Computed values

Task: estimate the PBEsol on HSE06 geometries result for a C_Al-Va_Al pair in alpha-Al2O3 (charge -1, spin 1/2, about C1 symmetry, nucleus: Al with 6 O at 1.84 to 1.98 Å, 1.87 Å from the atom with the most spin) (remark: the isotropic part lacks core polarization).
Answer: ²⁷Al isotropic hyperfine coupling constant -14.6 MHz and ²⁷Al anisotropic hyperfine constant b (A∥ = a + 2b) 0.84 MHz

Q: What does r2SCAN on HSE06 geometries give for a C_N-H_i pair in w-AlN (charge -1, spin 1/2, about Cs symmetry, nucleus: Al with 4 N at 1.90 to 1.93 Å and 1 H at 2.10 Å, 2.1 Å from the atom with the most spin, mean of 2 alike) (remark: this charge is never the stable one; the isotropic part lacks core polarization)?
A: The ²⁷Al isotropic hyperfine coupling constant is -11.8 MHz and the ²⁷Al anisotropic hyperfine constant b (A∥ = a + 2b) is 3.25 MHz.